Simulation summary

gaseous AlMe2(OMe), name: methoxodimethylaluminium | B2GP-PLYP-D3(BJ)//ωB97X-D3(BJ) (remark: not checked against measurements) | vertical ionization energy: 9.80 eV | adiabatic ionization energy: 8.97 eV
gaseous ScCl2Br, name: bromodichloroscandium | B2GP-PLYP-D3(BJ)//ωB97X-D3(BJ) (remark: not checked against measurements) | vertical ionization energy: 11.04 eV | adiabatic ionization energy: 10.49 eV | vertical electron affinity: 1.59 eV | adiabatic electron affinity: 1.84 eV | anion vertical detachment energy: 2.10 eV
gaseous ZnH(NHtBu), name: (tert-butylamido)hydridozinc | PBE0-D3(BJ)//ωB97X-D3(BJ) (remark: not checked against measurements) | vertical ionization energy: 7.89 eV | adiabatic ionization energy: 7.69 eV
gaseous NiI, name: nickel monoiodide | B2GP-PLYP-D3(BJ)//ωB97X-D3(BJ) (remark: not checked against measurements; the double hybrid and the other functionals disagree; includes a large, rough spin-orbit shift; an electronic state is unsure) | vertical ionization energy: 9.28 eV
gaseous Ni(dmap)2, name: bis(1-dimethylamino-2-propoxo)nickel | B2GP-PLYP-D3(BJ)//ωB97X-D3(BJ) (remark: not checked against measurements; spin-contaminated) | vertical ionization energy: 6.62 eV
gaseous AsH2(OH), name: hydroxyarsine | ωB97M-V//ωB97X-D3(BJ) (remark: not checked against measurements) | vertical ionization energy: 10.44 eV | adiabatic ionization energy: 9.43 eV
gaseous PF3, name: phosphorus trifluoride | PBE0-D3(BJ)//ωB97X-D3(BJ) | vertical ionization energy: 12.03 eV
gaseous LaHCl2, name: dichlorohydridolanthanum | ωB97M-V//ωB97X-D3(BJ) (remark: not checked against measurements) | vertical ionization energy: 9.61 eV | adiabatic ionization energy: 8.80 eV | vertical electron affinity: 1.06 eV | adiabatic electron affinity: 1.15 eV | anion vertical detachment energy: 1.26 eV
gaseous InCl(OMe), name: chloro(methoxo)indium | ωB97M-V//ωB97X-D3(BJ) (remark: not checked against measurements) | vertical ionization energy: 8.72 eV | adiabatic ionization energy: 7.77 eV | vertical electron affinity: 2.36 eV | adiabatic electron affinity: 2.98 eV | anion vertical detachment energy: 3.42 eV
gaseous Ir(PF3), name: (trifluorophosphine)iridium | B2GP-PLYP-D3(BJ)//ωB97X-D3(BJ) (remark: not checked against measurements) | vertical ionization energy: 8.71 eV | adiabatic ionization energy: 8.44 eV
gaseous WF2Cl, name: chlorodifluorotungsten | ωB97M-V//ωB97X-D3(BJ) (remark: not checked against measurements) | vertical ionization energy: 8.82 eV | vertical electron affinity: 1.29 eV | adiabatic electron affinity: 1.35 eV | anion vertical detachment energy: 1.43 eV
gaseous SbHBr, name: bromohydridoantimony | B2GP-PLYP-D3(BJ)//ωB97X-D3(BJ) (remark: not checked against measurements) | vertical ionization energy: 8.31 eV | adiabatic ionization energy: 8.28 eV | vertical electron affinity: 1.48 eV | adiabatic electron affinity: 1.64 eV | anion vertical detachment energy: 1.67 eV
gaseous Cu(O2CH), name: (formato)copper | CCSD(T)//ωB97X-D3(BJ) (remark: not checked against measurements) | vertical ionization energy: 9.61 eV | adiabatic ionization energy: 9.18 eV | vertical electron affinity: 0.91 eV | adiabatic electron affinity (the anion is rearranged): 1.16 eV | anion vertical detachment energy (the anion is rearranged): 1.62 eV
gaseous WO(OMe), name: methoxooxotungsten | B2GP-PLYP-D3(BJ)//ωB97X-D3(BJ) (remark: not checked against measurements) | vertical ionization energy: 8.37 eV | vertical electron affinity: 1.31 eV
gaseous GaMe3(NCMe), name: (acetonitrile)trimethylgallium | PBE0-D3(BJ)//ωB97X-D3(BJ) (remark: not checked against measurements) | vertical ionization energy: 8.34 eV | adiabatic ionization energy: 7.39 eV | adiabatic electron affinity: 0.27 eV | anion vertical detachment energy: 1.81 eV
gaseous CoCl2(OH2), name: aquadichlorocobalt | ωB97M-V//ωB97X-D3(BJ) (remark: not checked against measurements) | vertical ionization energy: 10.03 eV | adiabatic ionization energy: 9.60 eV | vertical electron affinity: 1.55 eV | adiabatic electron affinity (the anion is in loosely held pieces): 2.18 eV | anion vertical detachment energy (the anion is in loosely held pieces): 3.15 eV
gaseous TeH(SMe), name: hydrido(methanethiolato)tellurium | B2GP-PLYP-D3(BJ)//ωB97X-D3(BJ) (remark: not checked against measurements) | vertical ionization energy: 8.59 eV | adiabatic ionization energy: 7.99 eV | adiabatic electron affinity: 0.81 eV | anion vertical detachment energy: 1.67 eV
gaseous AlH2Cl, name: chlorodihydridoaluminium | r2SCAN-D4//ωB97X-D3(BJ) (remark: this method's mean absolute error is over its lab check's limit) | vertical ionization energy: 10.71 eV
gaseous InMe(NHtBu), name: (tert-butylamido)(methyl)indium | ωB97M-V//ωB97X-D3(BJ) (remark: not checked against measurements) | vertical ionization energy: 6.98 eV | adiabatic ionization energy: 5.83 eV | vertical electron affinity: 0.98 eV | adiabatic electron affinity: 1.59 eV | anion vertical detachment energy: 1.84 eV
gaseous ZnCl(hfac), name: chloro(hexafluoroacetylacetonato)zinc | PBE0-D3(BJ)//ωB97X-D3(BJ) (remark: not checked against measurements) | vertical ionization energy: 10.30 eV | adiabatic ionization energy: 9.98 eV | vertical electron affinity: 1.79 eV | adiabatic electron affinity: 2.29 eV | anion vertical detachment energy: 2.76 eV
gaseous GeF4(NCMe), name: (acetonitrile)tetrafluorogermanium | B2GP-PLYP-D3(BJ)//ωB97X-D3(BJ) (remark: not checked against measurements) | vertical ionization energy: 13.72 eV | adiabatic ionization energy (the cation is in loosely held pieces): 11.84 eV | adiabatic electron affinity (the anion is in loosely held pieces): 1.62 eV | anion vertical detachment energy (the anion is in loosely held pieces): 4.22 eV
gaseous SiPhF3, name: trifluoro(phenyl)silane | ωB97M-V//ωB97X-D3(BJ) (remark: not checked against measurements) | vertical ionization energy: 9.76 eV | adiabatic ionization energy: 9.44 eV
gaseous WCl3, name: tungsten trichloride | ωB97M-V//ωB97X-D3(BJ) (remark: not checked against measurements) | vertical ionization energy: 8.54 eV | vertical electron affinity: 1.50 eV | adiabatic electron affinity: 1.84 eV | anion vertical detachment energy: 2.60 eV
gaseous Sc(SiH3)Cl2, name: dichloro(silyl)scandium | CCSD(T)//ωB97X-D3(BJ) (remark: not checked against measurements) | vertical ionization energy: 9.28 eV | adiabatic ionization energy (the cation is rearranged): 8.20 eV | vertical electron affinity: 1.56 eV | adiabatic electron affinity: 1.83 eV | anion vertical detachment energy: 2.09 eV
gaseous Nb(SH)4, name: tetrakis(sulfanyl)niobium | r2SCAN-D4//ωB97X-D3(BJ) (remark: not checked against measurements) | vertical ionization energy: 7.61 eV | adiabatic ionization energy: 7.20 eV | vertical electron affinity: 1.35 eV
gaseous GeH2(OH)2, name: dihydroxygermane | PBE0-D3(BJ)//ωB97X-D3(BJ) (remark: not checked against measurements) | vertical ionization energy: 11.03 eV | adiabatic ionization energy: 10.38 eV
gaseous CrOF4, name: tetrafluorooxochromium | ωB97M-V//ωB97X-D3(BJ) (remark: not checked against measurements; the double hybrid and the other functionals disagree; probably too low, as the hole spreads too widely) | vertical ionization energy: 14.41 eV
gaseous PdCl2, name: palladium dichloride | ωB97M-V//ωB97X-D3(BJ) (remark: not checked against measurements) | vertical ionization energy: 10.62 eV | adiabatic ionization energy: 10.61 eV | vertical electron affinity: 4.04 eV | adiabatic electron affinity: 4.23 eV | anion vertical detachment energy: 4.47 eV
gaseous TiCl(OMe)3, name: chlorotrimethoxotitanium | ωB97M-V//ωB97X-D3(BJ) (remark: not checked against measurements) | vertical ionization energy: 10.34 eV | adiabatic ionization energy: 9.38 eV | adiabatic electron affinity: 1.11 eV | anion vertical detachment energy: 1.91 eV
gaseous RuF5, name: ruthenium pentafluoride | ωB97M-V//ωB97X-D3(BJ) (remark: not checked against measurements; unsure, as CCSD(T) disagrees) | vertical ionization energy: 13.12 eV
gaseous PtCl(CO)2, name: dicarbonylchloroplatinum | CCSD(T)//ωB97X-D3(BJ) (remark: not checked against measurements) | vertical ionization energy: 8.67 eV | adiabatic ionization energy: 8.40 eV | vertical electron affinity: 2.34 eV | adiabatic electron affinity: 3.14 eV | anion vertical detachment energy: 3.99 eV
gaseous SiH2(NMe2), name: (dimethylamido)dihydridosilicon | PBE0-D3(BJ)//ωB97X-D3(BJ) (remark: not checked against measurements) | vertical ionization energy: 7.10 eV | adiabatic ionization energy: 6.38 eV | vertical electron affinity: 0.27 eV | adiabatic electron affinity: 0.99 eV | anion vertical detachment energy: 1.79 eV